First-principles data

formula	space group	functional	remark	calculated E_CBM − E_VBM over the mesh k-points only (may exceed the true Eg, taken as 0 if below 0.1 eV) [eV]
CsNiInF6	Imma	PBE+U	-	3.74
K2CoP2O7	P-421m	r2SCAN meta-GGA	-	2.17
Na2Mn3AsO8	R-3m	r2SCAN meta-GGA	-	0.12
RbGe3VO9	P-6c2	PBE+U	-	1.79
RbK2FeO3	C2/m	PBE+U	-	2.30
Mg4FeIn	Cmcm	DFT (PBE)	-	0.00
Ca6MnFe3O12	C2	PBE+U	-	1.00
Ag8Cu3Co2O10	Cm	PBE+U	-	0.00
Er2Cr3Sn5	C2/c	DFT (PBE)	4f levels left out	0.00
NbV4Ni4P4	I4/m	DFT (PBE)	-	0.00
RbFeV2O7	P2/c	r2SCAN meta-GGA	-	1.44
Nd2Co7C3	P6/mmm	DFT (PBE)	4f levels left out	0.00